Calculated properties

When Pt7Ni2 (#162) (at a pressure of 2.5 GPa) is calculated with vdW-DF-cx, the near-Fermi-level density of states (DOS, window half-width ≈ 0.2 eV) is 1.628 states/eV per atom, the spin polarisation of the electronic states near the Fermi level is -39.80 % and the largest local spin magnetic moment μ_spin is 0.853 μ_B.
When HfSn2S6 (R-3) is calculated with r²SCAN+D3(BJ), the hole effective mass (harmonic mean over directions) is 0.716 m0.
When AgBa2ReO6 (Fm-3m) is calculated with DSH, the theoretical band-gap energy is 2.9 eV.
We ran r²SCAN+rVV10 on Sr2AlNbO6 (Fm-3m) and found that its formation enthalpy is -3.4 eV per atom.
We ran r2SCAN meta-GGA on Ag2CaSnCl6 (#146) and found that its low-frequency dielectric constant is 14.
We ran SOGGA on SnGe4 (#74) (biaxially strained by +2.4% in the (100) plane) and found that its theoretical band-gap energy is 0.0 eV.
When ZnAt2 (#164) is calculated with rVV10, the formation enthalpy is -0.5 eV per atom.
When In2SnTe5 (#1) is calculated with optPBE-vdW, the volume per atom is 40 Å3/atom.